First-principles data

## Ga2TeSe (Cm), sheet, 2 layers
PBE+D3(BJ) results
nearest-neighbor distance averaged over all atoms: 2.523 Å
thickness d from the bottommost to the topmost atom: 9.047 Å
mean interlayer d-spacing: 5.659 Å

## ordered Mg<sub>0.25</sub>Zn<sub>0.75</sub>O (Cm), neutral vacancy on the Zn sublattice (site 3 of 3), 32-atom simulation cell, -2.4% equibiaxial strain parallel to (11-20)
DFT-PBEsol results
mean outward NN displacement Δr around the defect: 0.132 Å
displacement d<sub>max</sub> of the most displaced host atom: 0.149 Å

## quartz (SiO<sub>2</sub>) (P3<sub>2</sub>21), (0001) face, 5.5 Å thick
DFT-r2SCAN results
nearest-neighbor distance averaged over all atoms: 1.567 Å
vertical distance between the film's topmost and bottommost nuclei: 4.515 Å
shortest interatomic distance: 1.514 Å

## lithium tantalum niobium oxide Li<sub>2</sub>TaNbO<sub>6</sub> (R3), Mo-for-Ta substitution, substitution level 1/4
DFT-PBEsol results
cell length a: 5.132 Å
lattice parameter c: 13.77 Å
average distance from the dopant site to its 6 nearest neighbors: 1.956 Å
lattice volume change on a per-atom basis: -0.399 %

## SnSi<sub>5</sub>C<sub>6</sub> (P31m)
B3LYP results
computed largest E<sub>g</sub> near the Fermi energy: 4.054 eV
computed energy separation between the highest filled and lowest empty states: 4.054 eV

## cadmium mercury sulfide Cd<sub>2</sub>HgS<sub>3</sub> (P3m1), neutral vacancy on the S sublattice (site 4 of 6), cell size N<sub>atoms</sub> = 36
revTPSS results
computed largest E<sub>g</sub> near the Fermi energy: 0.717 eV
computed energy separation between the highest filled and lowest empty states: 0.717 eV

## gamma-CuBr (F-43m), (110) surface, 10.1 Å film
DFT (LDA) results
surface energy: 0.18 J m-2

## intermetallic AgCuAl<sub>3</sub> (P3m1), In-for-Ag substitution, substitution level 1/6
DFT-r2SCAN results
mean density of states in a window of roughly ±0.4 eV centred on E<sub>F</sub>: 0.288 states/eV per atom